Mn5O8 in R-3m; r²SCAN; enthalpy of formation: -2.0 eV/atom
NiVO3 in R-3; r2SCAN+rVV10; enthalpy of formation: -2.1 eV/atom
Sr3PbTe4 in Pm-3m; r2SCAN+rVV10; enthalpy of formation: -1.6 eV/atom
PbLaMgOsO6 in R3; r²SCAN; enthalpy of formation: -2.2 eV/atom
Co3Ni2Be4P in Cmmm; r²SCAN; enthalpy of formation: -0.4 eV/atom
GdMg3Rh5B in P2/m; r²SCAN; enthalpy of formation: -0.5 eV/atom
TlBr in F-43m; r2SCAN+rVV10; enthalpy of formation: -0.7 eV/atom; vs experimental value: TlBr (Pm-3m): formation enthalpy = -0.8953 eV/atom
Tl4SnSe2S2 in P-1; r²SCAN; enthalpy of formation: -0.5 eV/atom
Ca2ZrSi4O12 in P2_1/m; r²SCAN; enthalpy of formation: -3.3 eV/atom
BaAuTeF in Cmce; r2SCAN+rVV10; enthalpy of formation: -2.1 eV/atom
Mg2MnPBr3 in P3m1; r2SCAN+rVV10; enthalpy of formation: -1.3 eV/atom
Cu2Be3Te4 in P-43m; r²SCAN; enthalpy of formation: -0.2 eV/atom
calcite-type CrBO3; PBE; enthalpy of formation: -2.2 eV/atom
CsBC2N4 in I-42d; r2SCAN+rVV10; enthalpy of formation: -0.4 eV/atom
Lu4Ni in Pbcm; PBE; enthalpy of formation: -0.2 eV/atom
TlBa2NbO6 in R-3; r2SCAN+rVV10; enthalpy of formation: -2.7 eV/atom